r2SCAN meta-GGA gives tetragonal Ca$_2$FeGe$_2$O$_7$ [No. 113] a calculated k-mesh bandgap (can be wider than the actual bandgap, values under 0.1 eV given as 0) of 0.00 eV.

DFT-LDA predicts that a sheet of ordered Hf$_{0.5}$Zr$_{0.5}$Se$_2$ (+1% uniaxial strain along a shortest lattice vector) (remark: doubtful: the gap is so narrow that the bands may be inverted) has a m$_h$* (harmonic average over directions) of 0.150 m_0.

PBEsol+D3 gives trigonal HgZn$_3$S$_2$Te$_2$ [No. 156] a calculated bandgap of 0.21 eV.

r2SCAN meta-GGA gives tetragonal ScNbO$_4$ [No. 115] a volume of 10.6 A^3/atom.

SCAN predicts that CoNi3Si2 [Pmc21] (+1.5% shear strain between [100] and [010]) has a density of states N(E) averaged over approximately E$_F$ ± 0.4 eV of 0.487 states/eV per atom.

DFT (PBE) gives tetragonal ordered Ge$_{0.75}$Si$_{0.25}$ [No. 115] an elastic Debye temperature θ$_D$ of 390.3 K.

DFT (PBE) predicts that orthorhombic Pt$_3$NiSi$_4$ [No. 26] (-1.5% biaxial strain in the (001) plane) has a density of states N(E) averaged over approximately E$_F$ ± 0.4 eV of 0.268 states/eV per atom and a half-trace of the in-plane stress tensor (compression negative) of -4.389 GPa.

r2SCAN meta-GGA predicts that orthorhombic TiCr$_2$Ge$_6$ [No. 21] (-4.5% biaxial strain in the (001) plane) has a magnetization M of 0.36 μB/atom.

rigid-ion Morse (force field) predicts that monoclinic ZrO$_2$ (-1.5% biaxial strain in the (010) plane) has a ΔE vs. the undeformed cell of 4.319 meV/atom and a half-trace of the in-plane stress tensor (compression negative) of -4.194 GPa.

PW91 gives tetragonal perovskite RbTaO$_3$ [No. 99] (remark: doubtful: it includes the strain energy of another functional's geometry) a total energy with respect to the Amm2 structure of -0.31 meV/atom.

DFT (PBEsol) gives tetragonal HfZr$_2$NbO$_8$ [No. 115] (at 4 GPa) a lattice parameter along the a axis of 3.544 Å, a unit-cell edge length c of 10.11 Å, a mass per unit volume of 7.607 g/cm^3, an avg. NN distance r$_{NN}$ of 2.061 Å, a shortest Zr nearest-neighbour distance of 2.068 Å and a maximum first-shell bond length around zirconium of 2.070 Å.

PET-OMat-S (machine-learned potential) gives NbNi9Zn2 [P4/mmm] a lowest q = 0 optical phonon frequency ν$_{opt}$ (minus sign if imaginary) of 99.91 cm^-1.

DFT (PBEsol) predicts that a sheet of IrMoS$_4$ has an avg. NN distance r$_{NN}$ of 2.389 Å, a thickness between the outermost atoms of 3.154 Å, a lattice parameter along the a axis of 3.352 Å, a b of 5.450 Å and a mean distance between the S site and its first-shell neighbors of 2.458 Å.

PBE+D3 gives AuSbS2 [C2/m] a Fermi-level density of states of 0.226 states/eV per atom and an avg. Fermi velocity v$_F$ of 8.375 10⁵ m/s.

r2SCAN meta-GGA gives tetragonal Zr$_2$N$_2$O [No. 139] an E$_f$ of -2.41 eV/atom.

vdW-DF predicts that rhombohedral In$_2$PBi [No. 160] (-2.4% uniaxial strain along [11-20], other dimensions held) has a calculated bandgap of 0.00 eV.